| crystal | symmetry | functional | reflectance dip wavelength [nm] | reflectance at the dip minimum [%] |
|---|---|---|---|---|
| SrMgZnSn2 | P4/nmm | r2SCAN | 700 | 44 |
| cubic MgZrRh2 | Fm-3m | r2SCAN | 620 | 33 |
| HfZr2IrAu2In3 | Amm2 | r2SCAN | 410 | 42 |
| monoclinic Co2RhTe6 | C2/m | r2SCAN | 440 | 50 |
| tetragonal Y2MgNi4Sn3 | P-4m2 | r2SCAN | 480 | 36 |
| monoclinic Y4CSeS2 | P2/m | r2SCAN | 400 | 18 |
| rhombohedral Cr2GeC | R-3m | r2SCAN | 530 | 50 |
| trigonal Ta3CrAl2C2 | P3m1 | r2SCAN | 480 | 43 |